First-principles data

Calculations on the reaction [C5H9O2]* + Ru(tmm)(CO)3 → [C5H9O2]Ru(tmm)(CO)2* + CO (Ru(tmm)(CO)3 = tricarbonyl(trimethylenemethane)ruthenium) at a full inhibitor layer of pivalic acid (bound by tBuCOOH + OH* → C5H9O2* + H2O; 0.7 per nm²) on methylated amorphous SiO2 as a model for SiOCH, with 2.8 Si–CH3 nm⁻² and 1.4 OH nm⁻² (1.45 nm² cell, gas at 10 Pa) with transition-state theory on r²SCAN+rVV10 (remark: not checked against measurements; an unconfirmed saddle; one patch of a glass that a learned potential made; the slab may have a lower form; with estimated vibrations) yield a lg(r_net / s⁻¹) per site, competing pathways excluded, T = 150 °C of -20.7, a lg(r_net / s⁻¹) per site, competing pathways excluded, T = 250 °C of -16.9 and a lg(r_net / s⁻¹) per site, competing pathways excluded, T = 350 °C of -14.2.